ScAu2In (No. 225) by DFT-r2SCAN => plasma energy ħω_p 6.1 eV, root mean square electron velocity on the Fermi surface 0.80 ×10⁶ m/s, ω_log 6.2 meV, Allen–Dynes root-mean-square phonon frequency ω2 10 meV, λ⟨(ħω)²⟩ 70 meV², λ-weighted median phonon energy 5.5 meV